Simulation summary

- monoclinic Sc$_{2}$Mo$_{4}$Cu$_{3}$C$_{3}$ in C2/c, no. 15: DFT (r2SCAN) plasma frequency 2.37 eV, rms Fermi velocity 2.40 ×10⁵ m/s, resistivity times mean free path 22.7 ×10⁻¹⁶ Ω m², lowest plasma frequency 1.79 eV, highest plasma frequency 2.67 eV, resistivity times mean free path along best axis 17.9 ×10⁻¹⁶ Ω m²
- Fe2Pd5Pt5 in C2/m: DFT (r2SCAN) plasma frequency 4.46 eV, rms Fermi velocity 4.00 ×10⁵ m/s, resistivity times mean free path 12.4 ×10⁻¹⁶ Ω m², lowest plasma frequency 4.19 eV, highest plasma frequency 4.69 eV, resistivity times mean free path along best axis 11.3 ×10⁻¹⁶ Ω m²
- trigonal CaLaCu$_{2}$Si$_{2}$ in P$\bar{3}$m1, no. 164: DFT (r2SCAN) plasma frequency 3.63 eV, rms Fermi velocity 5.66 ×10⁵ m/s, resistivity times mean free path 22.9 ×10⁻¹⁶ Ω m², lowest plasma frequency 1.15 eV, highest plasma frequency 4.37 eV, resistivity times mean free path along best axis 16.1 ×10⁻¹⁶ Ω m²
- trigonal V$_{4}$Al$_{2}$CN in P$\bar{3}$m1, no. 164: DFT (r2SCAN) plasma frequency 3.85 eV, rms Fermi velocity 3.47 ×10⁵ m/s, resistivity times mean free path 13.4 ×10⁻¹⁶ Ω m², lowest plasma frequency 1.66 eV, highest plasma frequency 4.57 eV, resistivity times mean free path along best axis 9.93 ×10⁻¹⁶ Ω m²
- orthorhombic NiPt$_{5}$Ga$_{2}$ in Pbam, no. 55: DFT (r2SCAN) plasma frequency 3.00 eV, rms Fermi velocity 3.40 ×10⁵ m/s, resistivity times mean free path 19.9 ×10⁻¹⁶ Ω m², lowest plasma frequency 2.80 eV, highest plasma frequency 3.13 eV, resistivity times mean free path along best axis 17.8 ×10⁻¹⁶ Ω m²
- tetragonal LaY$_{2}$In$_{2}$ in P4/mbm, no. 127: DFT (r2SCAN) plasma frequency 2.52 eV, rms Fermi velocity 2.97 ×10⁵ m/s, resistivity times mean free path 24.6 ×10⁻¹⁶ Ω m², lowest plasma frequency 2.10 eV, highest plasma frequency 3.21 eV, resistivity times mean free path along best axis 16.3 ×10⁻¹⁶ Ω m²
- tetragonal TmPt$_{2}$Si$_{2}$ in I4/mmm, no. 139: DFT (r2SCAN) plasma frequency 5.21 eV, rms Fermi velocity 5.82 ×10⁵ m/s, resistivity times mean free path 11.1 ×10⁻¹⁶ Ω m², lowest plasma frequency 4.84 eV, highest plasma frequency 5.90 eV, resistivity times mean free path along best axis 9.12 ×10⁻¹⁶ Ω m²
- orthorhombic Sr$_{2}$Au$_{5}$Al$_{3}$ in Ibam, no. 72: DFT (r2SCAN) plasma frequency 3.88 eV, rms Fermi velocity 5.79 ×10⁵ m/s, resistivity times mean free path 20.5 ×10⁻¹⁶ Ω m², lowest plasma frequency 3.53 eV, highest plasma frequency 4.32 eV, resistivity times mean free path along best axis 16.4 ×10⁻¹⁶ Ω m²
- hexagonal YPtZn in P$\bar{6}$2m, no. 189: DFT (r2SCAN) plasma frequency 3.79 eV, rms Fermi velocity 3.61 ×10⁵ m/s, resistivity times mean free path 14.1 ×10⁻¹⁶ Ω m², lowest plasma frequency 3.14 eV, highest plasma frequency 4.83 eV, resistivity times mean free path along best axis 8.78 ×10⁻¹⁶ Ω m²
- Co4AgGa5 in P4/mmm: DFT (r2SCAN) plasma frequency 4.38 eV, rms Fermi velocity 5.79 ×10⁵ m/s, resistivity times mean free path 15.1 ×10⁻¹⁶ Ω m², lowest plasma frequency 2.85 eV, highest plasma frequency 4.98 eV, resistivity times mean free path along best axis 11.6 ×10⁻¹⁶ Ω m²
- SmZnGa in P63/mmc: DFT (r2SCAN) plasma frequency 3.52 eV, rms Fermi velocity 4.98 ×10⁵ m/s, resistivity times mean free path 23.4 ×10⁻¹⁶ Ω m², lowest plasma frequency 2.25 eV, highest plasma frequency 4.01 eV, resistivity times mean free path along best axis 19.9 ×10⁻¹⁶ Ω m²
- triclinic Ag$_{13}$Sb$_{2}$ in P$\bar{1}$, no. 2: DFT (r2SCAN) plasma frequency 4.87 eV, rms Fermi velocity 7.86 ×10⁵ m/s, resistivity times mean free path 17.4 ×10⁻¹⁶ Ω m², lowest plasma frequency 4.22 eV, highest plasma frequency 5.32 eV, resistivity times mean free path along best axis 14.6 ×10⁻¹⁶ Ω m²
- Zn2In2Ga3 in C2/m: DFT (r2SCAN) plasma frequency 8.74 eV, rms Fermi velocity 12.6 ×10⁵ m/s, resistivity times mean free path 8.58 ×10⁻¹⁶ Ω m², lowest plasma frequency 7.47 eV, highest plasma frequency 9.56 eV, resistivity times mean free path along best axis 7.40 ×10⁻¹⁶ Ω m²
- tetragonal Sr$_{2}$Cu$_{4}$InGa$_{3}$ in P$\bar{4}$m2, no. 115: DFT (r2SCAN) plasma frequency 5.12 eV, rms Fermi velocity 6.60 ×10⁵ m/s, resistivity times mean free path 13.1 ×10⁻¹⁶ Ω m², lowest plasma frequency 3.62 eV, highest plasma frequency 5.73 eV, resistivity times mean free path along best axis 10.5 ×10⁻¹⁶ Ω m²
- rhombohedral Mn$_{3}$PtTe$_{8}$ in R$\bar{3}$m, no. 166: r2SCAN+rVV10 plasma frequency 3.13 eV, rms Fermi velocity 5.06 ×10⁵ m/s, resistivity times mean free path 26.4 ×10⁻¹⁶ Ω m², lowest plasma frequency 2.82 eV, highest plasma frequency 3.28 eV, resistivity times mean free path along best axis 24.4 ×10⁻¹⁶ Ω m²
- tetragonal CaNi$_{12}$ in I4/mmm, no. 139: DFT (r2SCAN) plasma frequency 4.11 eV, rms Fermi velocity 2.51 ×10⁵ m/s, resistivity times mean free path 11.3 ×10⁻¹⁶ Ω m², lowest plasma frequency 4.03 eV, highest plasma frequency 4.27 eV, resistivity times mean free path along best axis 10.9 ×10⁻¹⁶ Ω m²
- TmCu4Ag in F-43m: DFT (r2SCAN) plasma frequency 4.01 eV, rms Fermi velocity 3.87 ×10⁵ m/s, resistivity times mean free path 13.6 ×10⁻¹⁶ Ω m²
- monoclinic Co$_{2}$Ge$_{3}$ in C2/c, no. 15: DFT (r2SCAN) plasma frequency 1.66 eV, rms Fermi velocity 2.14 ×10⁵ m/s, resistivity times mean free path 44.2 ×10⁻¹⁶ Ω m², lowest plasma frequency 1.47 eV, highest plasma frequency 1.79 eV, resistivity times mean free path along best axis 39.9 ×10⁻¹⁶ Ω m²
- LaPdCd in P-62m: DFT (r2SCAN) plasma frequency 3.31 eV, rms Fermi velocity 3.75 ×10⁵ m/s, resistivity times mean free path 18.2 ×10⁻¹⁶ Ω m², lowest plasma frequency 2.89 eV, highest plasma frequency 4.01 eV, resistivity times mean free path along best axis 12.2 ×10⁻¹⁶ Ω m²
- Hf3Ni2CuZn3 in P-62m: DFT (r2SCAN) plasma frequency 3.76 eV, rms Fermi velocity 3.49 ×10⁵ m/s, resistivity times mean free path 14.4 ×10⁻¹⁶ Ω m², lowest plasma frequency 2.62 eV, highest plasma frequency 5.36 eV, resistivity times mean free path along best axis 7.54 ×10⁻¹⁶ Ω m²
- orthorhombic Ni$_{2}$BiS in Pmma, no. 51: r2SCAN+rVV10 plasma frequency 3.31 eV, rms Fermi velocity 3.69 ×10⁵ m/s, resistivity times mean free path 18.7 ×10⁻¹⁶ Ω m², lowest plasma frequency 2.05 eV, highest plasma frequency 4.67 eV, resistivity times mean free path along best axis 9.95 ×10⁻¹⁶ Ω m²
- orthorhombic EuCr$_{2}$B$_{6}$ in Immm, no. 71: DFT (r2SCAN) plasma frequency 2.92 eV, rms Fermi velocity 2.84 ×10⁵ m/s, resistivity times mean free path 17.8 ×10⁻¹⁶ Ω m², lowest plasma frequency 2.65 eV, highest plasma frequency 3.07 eV, resistivity times mean free path along best axis 15.1 ×10⁻¹⁶ Ω m²
- orthorhombic Ba$_{2}$AuGe$_{3}$ in Fmmm, no. 69: DFT (r2SCAN) plasma frequency 1.46 eV, rms Fermi velocity 3.95 ×10⁵ m/s, resistivity times mean free path 104 ×10⁻¹⁶ Ω m², lowest plasma frequency 1.05 eV, highest plasma frequency 1.88 eV, resistivity times mean free path along best axis 70.7 ×10⁻¹⁶ Ω m²
- orthorhombic BaRu$_{2}$Ge$_{2}$ in Fddd, no. 70: DFT (r2SCAN) plasma frequency 1.65 eV, rms Fermi velocity 2.77 ×10⁵ m/s, resistivity times mean free path 55.1 ×10⁻¹⁶ Ω m², lowest plasma frequency 1.18 eV, highest plasma frequency 1.98 eV, resistivity times mean free path along best axis 37.7 ×10⁻¹⁶ Ω m²